First-principles data

Crystal & Symmetry & System & Theory & Remark & Surface energy γ [J/m2] \\
\hline
(11-20) Mg3WO6 surface & #148 & - & r²SCAN & - & 1.1 \\
(103) SrAg2Sn2 surface & #139 & - & r2SCAN+rVV10 & - & 0.8 \\
(100) GeSiTe3 surface & #14 & - & r2SCAN+D4 & - & 0.1 \\
(102) AgZn2AlO4 surface & #121 & - & r²SCAN & - & 1.2 \\
(101) Zn2SiO5 surface & #44 & - & r²SCAN & - & 0.7 \\
Cd2Ge2As3P & C2 & (310) surface & r²SCAN & - & 0.7 \\
(310) Bi3AsTe3S3 surface & #8 & - & r2SCAN+rVV10 & perhaps lowered by a distortion & 0.3 \\
(102) stannite-type CuZn2GaS4 surface & - & - & r²SCAN & - & 0.6 \\
(10-11) TmIrSn surface & #189 & - & r²SCAN & - & 1.4 \\
(100) aragonite-type strontium carbonate surface & - & - & r²SCAN & - & 0.6 \\
LiAlSi2O6 & C2/c & (110) surface & r²SCAN & - & 0.9 \\
Ti6CSe2 & C2/m & (40-1) surface & r²SCAN & - & 1.6 \\